scalar-relativistic LDA gives an isolated neutral Tc–Tc atom pair (spin-polarized (unrestricted), lowest state found) (remark: unlike r2SCAN's) a N↑ − N↓ at 0.4 Å separation of 0.00, a N↑ − N↓ at 0.45 Å separation of 2, a N↑ − N↓ at 0.6 Å separation of 2, a N↑ − N↓ at 0.7 Å separation of 2, a N↑ − N↓ at 1.1 Å separation of 2 and a N↑ − N↓ at 2 Å separation of 2. hybrid DFT (HSE06) gives an aluminum–oxygen divacancy in theta-Al₂O₃ (#12) (charge -2, spin 1/2, on the Al site with 4 O at a mean 1.77 Å and the O site with 3 Al at a mean 1.83 Å, about Cs symmetry, nucleus: Al with 4 O at 1.75 to 1.81 Å, 3.29 Å from the atom with the most spin) (remark: the isotropic part lacks core polarization) a ²⁷Al principal hyperfine constant Aii (smallest in magnitude) of 23.3 MHz, an aluminum-27 A-tensor principal value ranked second by magnitude of 23.6 MHz and a largest-magnitude principal value of the ²⁷Al hyperfine tensor of 27.7 MHz. r²SCAN ΔSCF gives an O atom (of a hydroxyl; neighbours Zn at 2.04 Å (which has 4 O), Zn at 2.08 Å (4 O), Ga at 2.17 Å (3 O); H at 0.979 Å; 0.98 Å from the defect) at interstitial H (charge -1; as a hydroxyl; nearest metals Zn at 2.4 Å, Zn at 2.5 Å, Ga at 2.5 Å, Zn at 2.9 Å and Zn at 3.1 Å) in amorphous InGaZnO4 (cooled at 270 K/ps) (remark: a learned potential made the glass; metals trap two of the electrons, and in HSE06 such forms are almost never as stable as charge +1; without the cell's charged background, about 0.2 eV higher per unit of positive charge) an O 1s core-level shift (CLS) from the mean O binding energy in the pristine film of 1.57 eV. hybrid DFT (HSE06) predicts that a Ge interstitial defect in C (#227) (ground-state configuration along the migration path) (remark: the same calculation in r2SCAN missed its lab check) has an Ω_rel at q = 0 of 21.1 Å³. r²SCAN on HSE06 geometries gives C on N's site next to C on Si's site in β-Si3N4 (P63/m) (charge +2, spin 1/2, on the N site with 3 Si at a mean 1.73 Å, about Cs symmetry, nucleus: C with 1 N at 1.44 Å, 1 C at 1.47 Å and 1 Si at 1.95 Å, part of the defect and with the most spin) (remark: in a test radical the isotropic part was over 25% off the all-electron value) an isotropic HFCC for ¹³C of 179 MHz and an axial component b of the carbon-13 hyperfine tensor (A∥ = a + 2b) of 81.6 MHz. RPBE//r²SCAN+rVV10 gives the reaction Zr* + 4 F* + 2 Si(CH3)3(OCH3)(g) → Zr vacancy + ZrF2(OCH3)2(g) + 2 SiF(CH3)3(g) at a top Zr atom (originally bonded to 6 F) on β-ZrF4(100) (1.54 nm² cell) (remark: r2SCAN+rVV10 missed its lab check on which materials etch) an overall reaction energy per removed atom of 0.34 eV. ωB97M-V//ωB97X-D3(BJ) predicts that the gas-phase reaction e + SeI₄ → SeI₃ + I⁺ + 2e (remark: not checked against measurements) has a thermodynamic threshold (T = 0 K) of 10.76 eV. a collision-limit estimate on r²SCAN-D4//PBE0-D3(BJ) predicts that the gas-phase reaction AlMeF2 → AlMeF + F (remark: not checked against measurements) has a log10 of an upper bound on the high-pressure rate constant in s⁻¹ at 200 °C of -53.7, a log10 of an upper bound on the high-pressure rate constant in s⁻¹ at 300 °C of -41.3 and a log10 of an upper bound on the high-pressure rate constant in s⁻¹ at 400 °C of -32.5. RPBE gives the Σ33 (714)[112̄] CSL symmetric tilt grain boundary in Al (fcc) (remark: not checked against measurements) a work of separation of 1.35 J/m^2. LAK + Boltzmann transport with a constant relaxation time gives Re2C (P63/mmc) (r2SCAN structure) (remark: the same calculation in r2SCAN missed its lab check on Hall coefficients for a constant mean free path; so anisotropic that a polycrystal's value can lie far from the mean) an ordinary low-field Hall coefficient RH for B ∥ a at 295 K (negative for electrons) of 0.896 ×10⁻¹⁰ m³/C, an ordinary weak-field Hall coefficient at 295 K with the field along the c axis (negative for electron-like carriers) of -2.10 ×10⁻¹⁰ m³/C and an orientationally averaged weak-field ordinary Hall coefficient at 295 K of -0.102 ×10⁻¹⁰ m³/C. ωB97M-V//ωB97X-D3(BJ) predicts that the reaction BHFCl(g) + e⁻ → BHCl⁻(g) + F(g) (remark: not checked against measurements) has a thermodynamic threshold (T = 0 K) of 6.54 eV. HSE06 on r²SCAN geometries predicts that a-SiO₂ with one OH per six Si and one extra Li atom (+1 charge state, average over supercells) (remark: not checked against measurements; the glass is a bond-switching model) has a migration barrier over 10 Å from the lowest-energy site of 0.75 eV. DFT (r2SCAN) predicts that a missing Si atom in TiSi₂ (titanium silicide) (#63) (Si 4c site with nearest-neighbor Si at 2.38 Å) has a ΔV_rel, 216-site supercell of -3.3 Å³ and a shortest vacancy–Si distance of 2.04 Å. hybrid DFT (HSE06) gives β-brass (CuZn) (remark: not checked against measurements) a G/A (ballistic) across (001) of 1.04 ×10¹⁵ S/m², a G/A (ballistic) across (110) of 1.03 ×10¹⁵ S/m², a G/A (ballistic) across (111) of 1.09 ×10¹⁵ S/m² and a ballistic conductance per area, mean over all planes of 1.05 ×10¹⁵ S/m². DFT (r2SCAN) gives interstitial O in amorphous In-Ga-Zn oxide (In:Ga:Zn = 3:1:2) (at a site where it rests at charge 0 as a peroxide ion, with O bonded to Ga at 1.89 Å, In at 2.25 Å, and O bonded to In at 2.29 Å, In at 2.31 Å) (remark: a learned potential made the glass; not checked against measurements, and a related check on crystals missed; a single hole may be bound too weakly; one site in one model; a lower form of another sort isn't counted; the holes would rather be in the valence band) a trap depth Ec − Et (-/2-) of 1.32 eV and a trap level Et − Ev (-/2-) of -0.25 eV. harmonic transition-state theory on optB88-vdW//rev-vdW-DF2 gives the reaction Mo(N(CH3)2)* → Mo* + N(CH3)2* on Mo(110) precovered with 10.7 O per nm² (cell cross-section 1.12 nm^2) (remark: the same calculation in rev-vdW-DF2 missed its lab check on clean surfaces' barriers; the layer has a lower arrangement that the search missed; the barrier may be too high, as the path starts above the reactants' lowest state; the layer rearranges into a higher form than its reference, and a lower one may exist) a base-10 logarithm of the per-site reverse rate constant in s⁻¹ at 300 °C and unit coverages of 2.8. HSE06 on r²SCAN geometries gives an In atom (bonded to 6 O; 2.84 Å from the defect) at interstitial H (charge -1; as a hydroxyl; nearest metals Zn at 2.3 Å, Zn at 2.5 Å, In at 2.5 Å, In at 2.8 Å and Ga at 3.0 Å) in amorphous 3:1:1 indium-gallium-zinc oxide (remark: such values missed their lab check, which had only other elements; a learned potential made the glass; metals trap two of the electrons, and in HSE06 such forms are almost never as stable as charge +1; includes a lasting rearrangement of the glass) a C_Q (e²qQ/h) of ¹¹⁵In of 134 MHz. ωB97M-V//ωB97X-D3(BJ) predicts that gaseous TeBr⁺ (triplet, cation of: tellurium monobromide) (remark: the singlet is spin-contaminated, so the true gap is probably about twice this) has an Eel(S = 0) − Eel(S = 1) of 0.27 eV. DFT (r2SCAN) gives zinc- and zirconium-codoped wurtzite AlN, with 16.7% and 16.7% of cation sites occupied, respectively ((0001)-oriented film at +3% biaxial strain, single Al₃₂Zn₈Zr₈N₄₈ special quasirandom structure) (remark: the same calculation in r2SCAN+rVV10 missed its lab check) a thickness-mode electromechanical coupling coefficient kt² of 22.1 %. PBEsol on HSE06 geometries gives a pair made of a Mg substitutional on Si and a missing O atom in low quartz (O₂Si) (defect charge +1, electron spin 1/2, point symmetry ~C1) (remark: HSE06, which gave the structure, may spread the hole too far) a total spin-up minus spin-down population of the Mg atoms of -0.01 electrons, a total spin-up minus spin-down population of the O atoms of 1.01 electrons and a total spin-up minus spin-down population of the Si atoms of -0.01 electrons. DFT (LDA) predicts that HfO₂, tetragonal, S.G. P42/nmc, 6.25% of cation sites occupied by Si (in-plane lattice fixed to the polar phase's (001) plane at +1% biaxial strain, most stable orientation of this phase, one Hf₃₀Si₂O₆₄ special quasirandom structure) (remark: not checked against measurements; the tetragonal cell is distorted, and is tetragonal only on average) has a shortest axis of the pseudocubic unit cell of 4.967 Å, an intermediate axis length of the pseudocubic unit cell of 4.998 Å and a pseudocubic long-axis length of 5.259 Å. rev-vdW-DF2 predicts that CCC adsorbed on Si-terminated ZrSi2(021) (axes c < a < b) has a net QTAIM charge on the adsorbate of -2.38 e, an adsorption-induced work function shift Δφ for a surface area of 0.92 nm² per adsorbate of 0.06 eV and a highest unscaled harmonic adsorbate frequency ω_max of 1777 cm⁻¹. DLPNO-CCSD(T)/CBS//B3LYP-D4 plus ωB97M-V/SMD solvation gives the aqueous cleavage of the Si-O bond of SiF3-OH by OH⁻ (1 M etchant, 3 more waters treated explicitly, associative channel) (remark: this method missed its lab check; the change with temperature is unreliable) a log10 k (Eyring, per bond, k in s⁻¹, 80 °C, 1 M etchant) of 0.8. DFT (r2SCAN) gives a Co substitutional on Al in AlN (aluminum nitride) (ground-state structure at each charge state q) (remark: not checked against measurements) a trap level Et − Ev (0/-) of 1.87 eV, a pressure dependence of the (0/-1) level above EV, d(ET − EV)/dP of 12 meV/GPa and a d[EC − ε(0/-1)]/dP of 30 meV/GPa.